First-principles data

Within r2SCAN, Au vacancy hopping in gold in Fm$\bar{3}$m, No. 225 (self-diffusion) is found to have an intrinsic diffusion activation energy (equilibrium vacancies) of 0.94 eV. Pt diffusion by exchange with a vacancy in niobium disilicide in P6$_{2}$22, No. 180 (on Si's site, paired with a vacancy of Si, rich limits set by the pure elements or spontaneous vacancies, ignoring other compounds) was studied in r2SCAN (remark: this method missed its lab check; diffusion in real samples may be far faster), where its activation energy of diffusion with equilibrium vacancies, Nb-rich equals 2.19 eV and its activation energy of diffusion with equilibrium vacancies, Si-rich equals 2.99 eV. In migration by the vacancy mechanism in Ru2Al3 in I4/mmm (on Al's site, paired with a vacancy of Al, rich limits set by the pure elements or spontaneous vacancies, ignoring other compounds) was studied in optB86b-vdW on r2SCAN geometries (remark: the same calculation in r2SCAN missed its lab check; an upper bound; diffusion in real samples may be far faster), where its activation energy of diffusion with equilibrium vacancies, Ru-rich equals 2.93 eV and its activation energy of diffusion with equilibrium vacancies, Al-rich equals 4.04 eV. K diffusion by exchange with a vacancy in tantalum in Im$\bar{3}$m, No. 229 (on Ta's site, paired with a vacancy of Ta) was studied in r2SCAN (remark: this method missed its lab check on differences between solutes; may not be converged with the cell's size), where its intrinsic diffusion activation energy (equilibrium vacancies) equals 2.93 eV and its activation energy of diffusion at a fixed vacancy concentration equals -0.24 eV. Mn diffusion by exchange with a vacancy in zirconium diboride in P6/mmm, No. 191 (on Zr's site, paired with a vacancy of Zr, rich limits set by the pure elements or spontaneous vacancies, ignoring other compounds) was studied in r2SCAN (remark: this method missed its lab check; may not be converged with the cell's size; diffusion in real samples may be far faster), where its activation energy of diffusion with equilibrium vacancies, Zr-rich equals 10.30 eV and its activation energy of diffusion with equilibrium vacancies, B-rich equals 7.10 eV. Pd diffusion by exchange with a vacancy in molybdenum disilicide in I4/mmm, No. 139 (on Si's site, paired with a vacancy of Si, rich limits set by the pure elements or spontaneous vacancies, ignoring other compounds) was studied in PBEsol on r2SCAN geometries (remark: the same calculation in r2SCAN missed its lab check; may not be converged with the cell's size; an upper bound; diffusion in real samples may be far faster), where its activation energy of diffusion with equilibrium vacancies, Mo-rich equals 2.53 eV and its activation energy of diffusion with equilibrium vacancies, Si-rich equals 3.43 eV. W diffusion by exchange with a vacancy in zirconium carbide in Fm$\bar{3}$m, No. 225 (on Zr's site, paired with a vacancy of Zr, rich limits set by the pure elements or spontaneous vacancies, ignoring other compounds) was studied in RPBE on r2SCAN geometries (remark: the same calculation in r2SCAN missed its lab check; a lower path may be missing; diffusion in real samples may be far faster), where its activation energy of diffusion with equilibrium vacancies, Zr-rich equals 11.53 eV and its activation energy of diffusion with equilibrium vacancies, C-rich equals 10.65 eV. Within r2SCAN, Y diffusion by exchange with a vacancy in OsAl in Pm$\bar{3}$m, No. 221 (on Al's site, paired with a vacancy of Al, rich limits set by the pure elements or spontaneous vacancies, ignoring other compounds) (remark: this method missed its lab check; an upper bound; diffusion in real samples may be far faster) is found to have an activation energy of diffusion with equilibrium vacancies, Os-rich of 5.97 eV and an activation energy of diffusion with equilibrium vacancies, Al-rich of 6.86 eV. Al vacancy hopping in ScAl in Pm$\bar{3}$m, No. 221 (self-diffusion, rich limits set by the pure elements or spontaneous vacancies, ignoring other compounds) was studied in PBEsol on r2SCAN geometries (remark: the same calculation in r2SCAN missed its lab check; the whole cell distorts, so it may depend on the cell's size; an upper bound; diffusion in real samples may be far faster), where its activation energy of diffusion with equilibrium vacancies, Sc-rich equals 3.15 eV and its activation energy of diffusion with equilibrium vacancies, Al-rich equals 4.09 eV. Li diffusion by exchange with a vacancy in Ta$_{2}$AlC in P6$_{3}$/mmc, No. 194 (on Al's site, paired with a vacancy of Al) was studied in optB86b-vdW on r2SCAN geometries (remark: the same calculation in r2SCAN missed its lab check; diffusion in real samples may be far faster), where its E$_{a}$ for diffusion, equilibrium c$_{v}$, vs. bulk Al equals 3.87 eV. Within optB86b-vdW on r2SCAN geometries, K diffusion by exchange with a vacancy in diniobium nitride in P$\bar{3}$1m, No. 162 (on Nb's site, paired with a vacancy of Nb, rich limits set by the pure elements or spontaneous vacancies, ignoring other compounds) (remark: the same calculation in r2SCAN missed its lab check; diffusion in real samples may be far faster) is found to have an activation energy of diffusion with equilibrium vacancies, Nb-rich of 6.00 eV and an activation energy of diffusion with equilibrium vacancies, N-rich of 4.43 eV. Within optB86b-vdW on r2SCAN geometries, Mo diffusion by exchange with a vacancy in trinickel silicide in Pm$\bar{3}$m, No. 221 (on Ni's site, paired with a vacancy of Ni, rich limits set by the pure elements or spontaneous vacancies, ignoring other compounds) (remark: the same calculation in r2SCAN missed its lab check; an upper bound; diffusion in real samples may be far faster) is found to have an activation energy of diffusion with equilibrium vacancies, Ni-rich of 2.27 eV and an activation energy of diffusion with equilibrium vacancies, Si-rich of 1.67 eV.